DFT results

Stillinger-Weber (force field) run on zinc-blende ZnSe (F4̄3m, cubic), uniaxial strain ε = +1% along [111] finished: energy relative to the unstrained cell = 0.562 meV/atom, uniaxial stress, positive in tension = 0.802 GPa